Computed values

W (110), bare, reaction [C4H9S]* + HfCp2Me2 → Me* + [C4H9S]Hf(C5H5)2Me (HfCp2Me2 = bis(cyclopentadienyl)dimethylhafnium) at a full inhibitor layer of butanethiol (bound by BuSH → C4H9S* + ½ H2; 6.1 per nm²), 1.48 nm² supercell, gas pressure 10 Pa by transition-state theory on optB88-vdW//r²SCAN+rVV10 (remark: not checked against measurements; from a constrained structure, not a true saddle; the final products' energy is unknown; with estimated vibrations) -> lg(r_net / s⁻¹) per site, competing pathways excluded, T = 150 °C -101.7, lg(r_net / s⁻¹) per site, competing pathways excluded, T = 250 °C -83.1, lg(r_net / s⁻¹) per site, competing pathways excluded, T = 350 °C -70.3
amorphous SiO₂ film surface with an areal OH density of 4.1/nm², tricarbonyl(trimethylenemethane)ruthenium adsorbed on a full inhibitor layer of benzoic acid (bound by PhCOOH + OH* → C7H5O2* + H2O; 3.4 per nm²), less one molecule per cell,, lateral cell area: 1.45 nm² by HSE06-D3(BJ)//r²SCAN+rVV10 (remark: not checked against measurements; one patch of a glass that a learned potential made; the slab has a lower form) -> molecular adsorption energy, E(surface + molecule) − E(surface) − E(molecule) -0.87 eV
amorphous HfO₂ film surface with an areal OH density of 6.7/nm², reaction O-[C6H12BO2]* + Hf(NMe2)4 → O-Hf(NMe2)3* + [C6H12BO2]NMe2 (Hf(NMe2)4 = tetrakis(dimethylamido)hafnium) at a full inhibitor layer of pinacolborane (bound by HBpin + H* → BC6H12O2* + H2; 3.3 per nm²), less one molecule per cell,, lateral cell area: 1.19 nm² by rev-vdW-DF2//r²SCAN+rVV10 (remark: not checked against measurements; from a constrained structure, not a true saddle; one patch of a glass that a learned potential made; the true top may be higher) -> transition-state energy referenced to the reactants at infinite separation 0.83 eV, activation barrier from the adsorbed state 1.66 eV
Ru (101̄0), bare, MoF6 adsorbed, 0.92 nm² supercell, gas pressure 10 Pa by transition-state theory on optB88-vdW//r²SCAN+rVV10 (remark: not checked against measurements; its electronic state is in doubt; r2SCAN+rVV10's magnetism here may be an artefact) -> log10 of the fractional coverage of physisorbed or chemisorbed intact molecules in equilibrium with the gas at 250 °C, not counting reactions 0.0
bare TiN(100) surface, reaction C7H5O2* → C7H5O* + O* at a full inhibitor layer of benzoic acid (bound by PhCOOH → C7H5O2* + ½ H2; 5.6 per nm²), lateral cell area: 1.78 nm² by r²SCAN+rVV10 (remark: this method missed its lab check on layers' densities and losses; the products may lie far above their lowest places) -> energy change of reaction, with the products still adsorbed 2.36 eV
Cu (111), bare, reaction C2H5S* → C2H5* + S* at a full inhibitor layer of diethyl disulfide (bound by Et2S2 → 2 C2H5S*; 2.7 per nm²), lateral cell area: 1.48 nm² by transition-state theory on optB88-vdW//r²SCAN+rVV10 (remark: r2SCAN+rVV10 missed its lab check on layers' densities and losses; the products may lie far above their lowest places; with estimated vibrations) -> log10 of the reverse rate constant in s⁻¹ at 250 °C 6.0